MoO2Br2 adsorbed on Si-terminated tetragonal MoSi2(112) precovered with 16.9 Si per nm², 1.24 nm² cell
functional: rev-vdW-DF2
remark: the surface itself rearranges; the layer rearranges into a lower form than its reference; the layer has a lower arrangement that the search missed
minimum adsorbate–surface Mo–Si distance: 2.61 angstrom
minimum adsorbate–surface O–Si distance: 1.63 angstrom
longest Mo-Br bond length in the adsorbate: 2.54 angstrom
longest Mo-O bond length in the adsorbate: 1.94 angstrom